First-principles data

Calculations on an In atom (with a share of the trapped electrons; neighbours O at 2.15, 2.26 and 2.30 Å; nearest metal In at 2.97 Å; 2.27 Å from the defect) at an O vacancy holding one H (charge -1; as H on metal; the missing O was bonded to 2 In and 2 Zn; nearest metals Zn at 2.1 Å, In at 2.2 Å, In at 2.3 Å, Zn at 2.3 Å and Ga at 3.4 Å) in InGaZnO4 (amorphous, low density, 5.24 g/cm³) with LAK ΔSCF on r2SCAN geometries (remark: not checked against measurements; a learned potential made the glass; it may ionize in a larger cell; metals trap two of the electrons, and in HSE06 such forms are almost never as stable as charge +1; without the cell's charged background, about 0.2 eV higher per unit of positive charge) yield an In 3d core-level shift (CLS) from the mean In binding energy in the pristine film of -0.20 eV. With r2SCAN ΔSCF, we obtain for an In atom (with a share of the trapped electrons; neighbours O at 2.12, 2.20, 2.35, 2.39 and 2.44 Å; nearest metal In at 2.74 Å; 2.7 Å from the defect) at interstitial H (charge -1; as a hydroxyl; nearest metals Ga at 2.4 Å, In at 2.7 Å, In at 2.8 Å, Zn at 3.0 Å and In at 3.0 Å) in amorphous 1:1:2 indium-gallium-zinc oxide (remark: not checked against measurements; a learned potential made the glass; it may ionize in a larger cell; metals trap two of the electrons, and in HSE06 such forms are almost never as stable as charge +1; includes a lasting rearrangement of the glass; without the cell's charged background, about 0.2 eV higher per unit of positive charge) an In 3d core-level shift (CLS) from the mean In binding energy in the pristine film of -0.19 eV. Calculations on an In atom (with a share of the trapped electrons; neighbours O at 2.18, 2.19, 2.20 and 2.25 Å; nearest metal In at 3.04 Å; 2.29 Å from the defect) at interstitial H (charge -1; as a hydroxyl; nearest metals In at 2.3 Å, In at 2.6 Å, In at 2.7 Å, In at 2.8 Å and In at 3.0 Å) in non-crystalline In2O3 with r2SCAN ΔSCF (remark: not checked against measurements; a learned potential made the glass; it may ionize in a larger cell; metals trap two of the electrons, and in HSE06 such forms are almost never as stable as charge +1; includes a lasting rearrangement of the glass; without the cell's charged background, about 0.2 eV higher per unit of positive charge) yield an In 3d core-level shift (CLS) from the mean In binding energy in the pristine film of 0.04 eV. Calculations on an In atom (neighbours O at 2.08, 2.18, 2.27, 2.30, 2.50 and 2.60 Å; H at 1.84 Å; nearest metal Ga at 3.06 Å; 1.84 Å from the defect) at an O vacancy holding one H (charge -1; as H on metal; the missing O was bonded to 2 In and 1 Ga; nearest metals In at 1.9 Å, In at 2.1 Å, Ga at 2.9 Å, In at 3.1 Å and Ga at 3.2 Å) in amorphous 4:2:3 indium-gallium-zinc oxide with HSE06 ΔSCF on r2SCAN geometries (remark: not checked against measurements; a learned potential made the glass; it may ionize in a larger cell; metals trap two of the electrons, and in HSE06 such forms are almost never as stable as charge +1; includes a lasting rearrangement of the glass; without the cell's charged background, about 0.2 eV higher per unit of positive charge) yield an In 3d core-level shift (CLS) from the mean In binding energy in the pristine film of 0.28 eV. With HSE06 ΔSCF on r2SCAN geometries, we obtain for an In atom (neighbours O at 2.08, 2.12, 2.15, 2.18 and 2.33 Å; nearest metal Zn at 3.05 Å) in amorphous In-Ga-Zn oxide (In:Ga:Zn = 10:1:1) (defect-free, quenched sample 1) (remark: not checked against measurements; a learned potential made the glass) an In 3d core-level shift (CLS) from the mean In binding energy in the pristine film of 0.32 eV. Calculations on an In atom (bonded to 4 O at 2.02 to 2.14 Å; 3.1 Å from the defect's centre; 0.7 Å into the amorphous InGaZnO4 from the interface) at an O vacancy with added N (charge +3; spin moment 2 μB; 2.7 Å into the amorphous InGaZnO4 from the interface) in a stack of amorphous Al2O3 on amorphous InGaZnO4 with HSE06 ΔSCF (remark: atoms' shifts narrowly missed their lab check; one small model of the interface; the mean of any spin-split line; includes a wider rearrangement of the stack; atoms move off their sites) yield an In 3d core-level shift relative to the same atom in the defect-free structure of 0.87 eV. Calculations on an In atom (neighbours O at 2.14, 2.15, 2.17, 2.19, 2.34 and 2.36 Å; nearest metal Zn at 2.93 Å) in amorphous 1:2:1 indium-gallium-zinc oxide (defect-free, melt-quenched sample 2) with LAK ΔSCF on r2SCAN geometries (remark: not checked against measurements; a learned potential made the glass) yield an In 3d core-level shift (CLS) from the mean In binding energy in the pristine film of 0.07 eV. Calculations on an In atom (neighbours O at 2.15, 2.18, 2.18, 2.18 and 2.31 Å; H at 1.89 Å; nearest metal Ga at 3.02 Å; 1.89 Å from the defect) at interstitial H (charge -1; as H on metal; nearest metals In at 1.9 Å, In at 1.9 Å, Zn at 3.0 Å, Ga at 3.3 Å and In at 3.4 Å) in amorphous In-Ga-Zn oxide (In:Ga:Zn = 2:2:1) with r2SCAN ΔSCF (remark: not checked against measurements; a learned potential made the glass; usually not the lowest form at this charge; without the cell's charged background, about 0.2 eV higher per unit of positive charge) yield an In 3d core-level shift (CLS) from the mean In binding energy in the pristine film of -0.06 eV.